DFT results

* wurtzite GaN in P63mc, In on Ga's site next to interstitial N, net spin 1 μB at charge 0 and 0 μB at charge -1: HISS + one-dimensional multiphonon theory with HSE06 coupling (remark: the pair isn't bound at some charges; such values missed their lab check badly, and real capture can be far faster) direct multiphonon capture cross-section at 300 K (electron capture at charge 0) 3.6e-15 cm²
* 4H-SiC in P6_3mc, No. 186, H-Cl pair (H_{i}–Cl_{C}), at a hexagonal (h) C lattice site, total spin moment 1 μB in the +1 charge state and 0 μB in the 0 charge state, a metastable rather than ground state in the +1 charge state: r2SCAN + one-dimensional multiphonon theory with HSE06 coupling (remark: depends on the cell's size; from an extrapolated curve; other routes probably dominate; such values missed their lab check badly, and real capture can be far faster) direct multiphonon capture cross-section at 300 K (hole capture at charge 0) 1e-24 cm²
* cubic GaAs, vacancy-Te pair (V_{As}–Te_{As}), total magnetic moment 0 μB for q = +2 and 1 μB for q = +1: DD-r2SCAN + one-dimensional multiphonon theory with HSE06 coupling (remark: one charge is never the lowest (negative U); one vibration describes it poorly; such values missed their lab check badly, and real capture can be far faster) direct multiphonon capture cross-section at 300 K (hole capture at charge +1) 1.7e-15 cm²
* bixbyite In2O3 in Ia-3, No. 206, substitutional N impurity at the O site, total magnetic moment 1 μB for q = 0 and 0 μB for q = -1: HSE06 + one-dimensional multiphonon theory (remark: the host also self-traps holes; other routes probably dominate; such values missed their lab check badly, and real capture can be far faster) direct multiphonon capture cross-section at 300 K (hole capture at charge -1) 1.2e-17 cm², direct multiphonon capture cross-section at 150 K (hole capture at charge -1) 6.3e-18 cm², direct multiphonon capture cross-section at 450 K (hole capture at charge -1) 3e-17 cm², direct multiphonon capture coefficient at 300 K (hole capture at charge -1) 6e-11 cm³/s, activation energy of the capture cross-section near 300 K (hole capture at charge -1) 0.05 eV
* alpha-Al2O3 in R-3c, No. 167, H-Hf pair (H_{i}–Hf_{Al}), spin state with total moment 0 μB for defect charge +2 and 1 μB for defect charge +1, metastable form of the defect at charge +1: HSE06 + one-dimensional multiphonon theory (remark: one charge is never the lowest (negative U); the pair isn't bound at some charges; from an extrapolated curve; such values missed their lab check badly, and real capture can be far faster) direct multiphonon capture cross-section at 300 K (electron capture at charge +2) 4.7e-14 cm², direct multiphonon capture cross-section at 150 K (electron capture at charge +2) 9.1e-14 cm², direct multiphonon capture cross-section at 450 K (electron capture at charge +2) 3.2e-14 cm², direct multiphonon capture coefficient at 300 K (electron capture at charge +2) 8.8e-07 cm³/s, activation energy of the capture cross-section near 300 K (electron capture at charge +2) -0.02 eV
* baddeleyite-type HfO2, Ta-N pair (Ta_{Hf}–N_{O}), O sublattice position coordinated by 4 Hf atoms, mean separation 2.20 Å, total spin magnetization 1 μB (charge state -1), 2 μB (charge state -2): DD-r2SCAN + one-dimensional multiphonon theory with HSE06 coupling (remark: the pair isn't bound at some charges; such values missed their lab check badly, and real capture can be far faster) direct multiphonon capture cross-section at 300 K (electron capture at charge -1) 1.3e-17 cm²
* diamond cubic Si in Fd-3m, No. 227, F-Pt pair (F_{i}–Pt_{Si}), spin state with total moment 0 μB for defect charge +1 and 1 μB for defect charge 0, metastable form of the defect at charge +1: HISS + one-dimensional multiphonon theory with HSE06 coupling (remark: from an extrapolated curve; other routes probably dominate; such values missed their lab check badly, and real capture can be far faster) direct multiphonon capture cross-section at 300 K (electron capture at charge +1) 1.4e-22 cm², direct multiphonon capture cross-section at 300 K (hole capture at charge 0) 5.4e-22 cm²
* beta-Si3N4, H-C pair (H_{i}–C_{N}), N site with 3 Si ligands, mean bond length 1.74 Å, net spin moment 1 μB when the charge is -1 and 0 μB when it is -2, metastable geometry at charge -2: HISS + one-dimensional multiphonon theory with HSE06 coupling (remark: one charge is never the lowest (negative U); the pair isn't bound at some charges; such values missed their lab check badly, and real capture can be far faster) direct multiphonon capture cross-section at 300 K (electron capture at charge -1) 2.8e-21 cm²